monoclinic ZrO2 (space group P21/c), F on O's site next to interstitial F, charge +1, spin 1/2, on the O site with 3 Zr at a mean 2.09 Å, about C1 symmetry, nucleus: Zr with 7 O at 2.06 to 2.27 Å, 2.16 Å from the atom with the most spin
functional: PBEsol on HSE06 geometries
quadrupole coupling eQVzz/h of ⁹¹Zr: 15.7 MHz
net spin on the atom (in its Voronoi cell): -0.013 electrons

HfZrO4 (space group Pc), W on Hf's site next to interstitial O, polar orthorhombic phase, Hf and Zr in alternate (001) planes, charge -2, spin 1, about C1 symmetry, nucleus: Zr with 8 O at 2.06 to 2.87 Å, 3.51 Å from the atom with the most spin
functional: HSE06 hybrid DFT
remark: not checked against measurements
quadrupole coupling eQVzz/h of ⁹¹Zr: -17.9 MHz
field-gradient asymmetry η: 0.64